Simulation summary

* hydroxylated α-cristobalite SiO₂(101) (single silanols, 4.9 OH/nm²), band of the O-H stretch of weakly hydrogen-bonded OH bonded to Si (the higher in wavenumber of 2 such; 2 modes per cell) at the reacting site before the step Sn-O-H* + HfCl4 → Sn-O-HfCl3* + HCl (earlier: SnCl4 binds at O-H and loses Cl as HCl, then H2O replaces the grafted group's Cl with OH, releasing HCl (three times)), 1.6 nm² cell: r2SCAN+rVV10 (remark: such values missed their lab check in r2SCAN+rVV10; rough for a hydrogen-bonded group) Morse-corrected vibrational frequency 3572 1/cm